compound; system; functional; remark; result
Zn-on-Hf substitutional defect near the amorphous HfO2/amorphous InGaZnO4 heterointerface; 0.5 Å from interface 2 in a-HfO2, coordinated by 8 O; HSE06; "one site in one model; includes a wider rearrangement of the stack; involves a charge at which the stack's own anions bond to each other; not converged with the cell's size; this method missed its lab check"; "transition level above valence band of amorphous InGaZnO4 (+2/0) 1.42 eV; transition level below conduction band of amorphous InGaZnO4 (+2/0) 1.21 eV; transition level above valence band of amorphous HfO2 (+2/0) 0.90 eV; transition level below conduction band of amorphous HfO2 (+2/0) 4.65 eV"
C-on-O substitutional defect near the amorphous SiO2/amorphous InGaZnO4 heterointerface; z = 1.2 Å into amorphous SiO2, with z = 0 at interface 1; HISS; "one site in one model; includes a wider rearrangement of the stack; an unsure charge correction; the same calculation in HSE06 missed its lab check"; transition level above valence band of amorphous InGaZnO4 (+4/+2) 3.12 eV
substitutional C on an O site with added H near the amorphous Al2O3/amorphous InGaZnO4 interface; z = 3.5 Å into amorphous InGaZnO4, with z = 0 at interface 2; TASK; "one site in one model; the glass itself may hold the carrier; the passivant doesn't stay bonded at the defect; includes a wider rearrangement of the stack; an unsure charge correction; the same calculation in HSE06 missed its lab check"; transition level above valence band of amorphous InGaZnO4 (+5/+1) 1.83 eV